DFT results

PBE0-D3(BJ) on r2SCAN+rVV10 geometries gives one NH3 molecule in As2Se3 (amorphous) (closest guest–host pair H···Se at 2.57 Å, in one cell's bottleneck centred 2.03 Å from the nearest atom of the glass without the guest) (remark: not checked against measurements; a learned potential made the glass; a lower path may be missing) a barrier to permeation (highest point of the easiest path through the glass, relative to the free gas) of 0.47 eV and a barrier to diffusion (highest point of the easiest path through the glass, relative to the lowest site) of 1.29 eV.

DFT-HSE06 predicts that the Si_As–O_As complex in gallium(III) arsenide (GaAs) (charge -1, spin 1/2, about C1 symmetry, nucleus: Ga with 4 As at 2.45 to 2.46 Å, 4.05 Å from the atom with the most spin, the lower in isotropic coupling's size of 2 such) (remark: this charge is never the stable one; the isotropic part lacks core polarization) has a principal ⁶⁹Ga hyperfine value (smallest in size) of 112 MHz, a principal ⁶⁹Ga hyperfine value (middle in size) of 114 MHz and a principal ⁶⁹Ga hyperfine value (largest in size) of 130 MHz.

rev-vdW-DF2//r2SCAN+rVV10 gives the reaction Al* + 3 F* + TMEDA(g) → Al vacancy + AlF3(TMEDA)(g) (TMEDA = tetramethylethylenediamine) at a top Al atom (originally bonded to 5 F) on α-AlF3(11-20) (1.39 nm² cell) (remark: not checked against measurements) an overall reaction energy per atom removed of 1.53 eV.

RPBE//rev-vdW-DF2 gives the loss of one Cl atom from adsorbed RhCl(PF3)2 to the Rh(111) surface, leaving Rh(PF3)2* and Cl*, at an oxygen precoverage of 10.2 atoms per nm² (surface cell area 1.57 nm²) (remark: the barrier may be too high, as the path starts above the reactants' lowest state) an activation barrier from the adsorbed reactant of 0.70 eV, an energy of the transition state relative to the gas-phase reactant of 0.58 eV and an energy of the transition state less that on the clean surface, both relative to the gas of 2.19 eV.

PBEsol on r2SCAN geometries gives solute Zr atoms in niobium disilicide (NbSi2) (#180) (element-rich limits at μ_i = μ_i(pure element) or where a vacancy formation energy reaches zero, other compounds neglected) (remark: the same calculation in r2SCAN missed its lab check; this route is in doubt) an equilibrium activation energy of diffusion by Nb vacancies, from its most stable site (Nb-rich) of 8.64 eV and an equilibrium activation energy of diffusion by Nb vacancies, from its most stable site (Si-rich) of 6.66 eV.

PBE0-D3(BJ)/SMD//B3LYP-D4 with 12 explicit outer waters predicts that the substitution step from [WO2(OH)2(H2O)2] + C2H4O2 to [WO2(C2H3O2)(OH)(H2O)2] + H2O in water (ligand, in any protonation state: acetate) (remark: not checked against measurements, and ωB97M-V/SMD's mean absolute error on binding constants is 2.5 log units) has a log10 of the equilibrium constant at 25 °C of 1.5.

DFT-r2SCAN predicts that an Ir atom inserted into amorphous MgAl2O4 (q = -1, E_F = E_g/2 above the VBM, average of the lowest-energy sites of all cells) (remark: not checked against measurements; a learned potential made the glass) has a solution energy (against bulk Ir) of 5.00 eV and a solution energy (against a free Ir atom) of -2.10 eV.

PBE0-D3(BJ)//ωB97X-D3(BJ) gives gaseous BMe2(NC4H8) (name: dimethyl(pyrrolidino)borane) (remark: not checked against measurements) an adiabatic ionization energy of 7.98 eV.

DFT-r2SCAN gives an O atom (bonded to 2 In and 2 Zn; 3.48 Å from the defect) at interstitial H (charge -1; as a hydroxyl; nearest metals Ga at 2.3 Å, Zn at 2.4 Å, In at 2.7 Å, Zn at 2.8 Å and In at 2.9 Å) in In-Ga-Zn oxide (amorphous, 5:1:3 metal atomic ratio) (remark: not checked against measurements; a learned potential made the glass; it may ionize in a larger cell; metals trap two of the electrons, and in HSE06 such forms are almost never as stable as charge +1; includes a lasting rearrangement of the glass; without the cell's charged background, about 0.2 eV higher per unit of positive charge; with the core hole its sign may differ) an initial-state O 1s binding-energy shift (relative to its element's mean in the defect-free film) of -0.31 eV and an initial-state O 1s binding-energy shift (relative to the same atom without the defect) of 0.00 eV.

DFT-r2SCAN gives an O atom (bonded to 2 In and 1 Zn at 1.93 to 2.09 Å) in a-InGaZnO4 model prepared by cooling at 3 K/ps (defect-free, melt-quenched sample 6) (remark: such values missed their lab check; a learned potential made the glass) a quadrupole coupling C_Q of ¹⁷O of 3.89 MHz and a field-gradient asymmetry η of 0.26.

DFT-HSE06 predicts that a missing O atom with added N near the Al2O3-on-Ga-terminated-GaAs(001) interface (0.1 Å into the amorphous Al2O3 from interface 1, the upper cation-terminated (001) face of GaAs against Al2O3) (remark: one site in one model; not checked against measurements) has a binding energy (positive if bound) relative to a free N atom (charge -1 before and after) of 7.07 eV.

r2SCAN on r2SCAN+rVV10 geometries gives a Br atom (no bond to the surface; accepting 2 H bonds from O) of reacted HBr (split into Br (with no bond to the surface) and H (on O)) on hydroxylated (001) surface of anatase TiO2 with 4.7 terminal OH groups per nm² (at a coverage of 0.78/nm²) (remark: the real surface's full reconstruction is left out; other products may be lower) a Bader charge of Br (ground state) of -0.61 e, a Bader charge of Br (with the core hole, counting its charge) of 0.13 e and an adsorbate's gain of Bader electrons with the core hole (which overstates the charge transfer) of 0.26.

LAK on r2SCAN geometries predicts that a Ga atom (bonded to 4 O; 2.37 Å from the defect) at an O vacancy (charge +2; the missing O was bonded to 3 Ga; nearest metals Ga at 1.9 Å, Ga at 2.1 Å, Ga at 2.4 Å, Ga at 3.1 Å and In at 3.3 Å) in amorphous indium-gallium oxide (1:2 In:Ga) (remark: such values missed their lab check; a learned potential made the glass) has a quadrupole coupling C_Q of ⁷¹Ga of 27.6 MHz.

TASK predicts that interstitial H near the SiO2/Si0.75Ge0.25(110) interface, with the Si0.75Ge0.25 strained to Si (2.2-Å depth in Si0.75Ge0.25 relative to interface 1, 2 Si first neighbours at q = +1 versus 1 at q = -1) (remark: one site in one model; the same calculation in HSE06 missed its lab check) has a transition level above valence band of Si0.75Ge0.25 (+1/0) of 0.12 eV and a transition level above valence band of Si0.75Ge0.25 (0/-1) of 0.68 eV.

rev-vdW-DF2 predicts that the reaction Ru(PhEt)(chd)* → Ru(PhEt)* + chd* on Ru(10-15) precovered with 11.8 H per nm² (1.69 nm² cell, PhEt: ethylbenzene, chd: 1,3-cyclohexadiene) (remark: this method missed its lab check on clean surfaces' barriers; the barrier may be far too high, as the top wasn't joined to the reactant; any barrier to entering the layer is left out; no saddle, as the path falls straight to the products) has an energy of the proposed path's top relative to the gas-phase reactant of -3.03 eV.

DFT-PBEsol gives the band of the O-H stretch of weakly hydrogen-bonded OH bonded to Si (the higher in wavenumber of 2 such; 2 modes per cell) at the reacting site after the step O-H* + HfCp2Me2 → O-Hf(C5H5)2Me* + CH4 on α-cristobalite SiO2(101) with 4.9 single silanols per nm² (1.6 nm² cell) (remark: not checked against measurements; the product may have lower forms; rough, from few k-points) an infrared intensity (per cell, summed over both in-plane directions) of 700 km/mol.